Calculations on W3CrO12 (space group Cm, #8) (+2% equibiaxial strain in (001)) with r2SCAN yield a longest distance from W to its first shell of neighbours of 2.259 Å and a strain normal to the (001) plane of -2.404 %.